DFT results

4H-SiC (P63mc), B on C's site next to interstitial F, 4H polytype, charge 0, Cs symmetry, local vibrational mode: the 2nd highest of 2, in a phonon gap | r2SCAN | share of the mode's kinetic energy (on the defect's B) 0.30 | share of the mode's kinetic energy (on a nearby C) 0.20 | share of the mode's kinetic energy (on a Si 1.63 Å from the defect's F) 0.10 | share of the mode's kinetic energy (on the defect's F) 0.09 | share of the mode's kinetic energy (on a Si 1.92 Å from the defect's B) 0.04 | angle of the motion from the c axis (for the defect's B) 5 degrees
beta-Si3N4, B_Si-P_Si associate, charge 0, C1 symmetry, local vibrational mode: the 6th highest of 6, in a phonon gap | r2SCAN (remark: may lie within the host's longitudinal optical band) | share of the mode's kinetic energy (on the defect's B) 0.22 | share of the mode's kinetic energy (on an N 1.64 Å from the defect's P) 0.13 | share of the mode's kinetic energy (on an N 1.67 Å from the defect's P) 0.09 | share of the mode's kinetic energy (on the defect's P) 0.05 | share of the mode's kinetic energy (on an N 1.56 Å from the defect's B) 0.03 | share of the mode's kinetic energy (on a nearby Si) 0.03
low quartz (SiO2), B_Si-K_i associate, charge 0, C1 symmetry, local vibrational mode: the 2nd highest of 2, in a phonon gap | r2SCAN (remark: the structure may be metastable in r2SCAN; may lie within the host's longitudinal optical band) | share of the mode's kinetic energy (on the defect's B) 0.64 | share of the mode's kinetic energy (on a nearby Si) 0.10 | share of the mode's kinetic energy (on an O 1.43 Å from the defect's B) 0.04 | share of the mode's kinetic energy (on an O 1.44 Å from the defect's B) 0.04 | share of the mode's kinetic energy (on an O 1.51 Å from the defect's B) 0.02 | angle of the motion from the c axis (for the defect's B) 73 degrees
monoclinic HfO2, C_O-In_Hf associate, charge 0, at a 3-fold site of O, C1 symmetry, local vibrational mode: the only one, mainly a stretch of O-C | r2SCAN | share of the mode's kinetic energy (on the defect's C) 0.59 | share of the mode's kinetic energy (on an O 1.46 Å from the defect's C) 0.38
diamond cubic Si, Au_Si-N_Si associate, charge +1, Cs symmetry, local vibrational mode: the 2nd highest of 2 | r2SCAN | share of the mode's kinetic energy (on the defect's N) 0.78 | share of the mode's kinetic energy (on a Si 1.86 Å from the defect's N, the highest in share of 3 such) 0.11 | share of the mode's kinetic energy (on a Si 1.86 Å from the defect's N, the 2nd highest in share of 3 such) 0.04 | share of the mode's kinetic energy (on a Si 1.86 Å from the defect's N, the 3rd highest in share of 3 such) 0.04 | angle of the motion from a ⟨111⟩ direction (for the defect's N) 20 degrees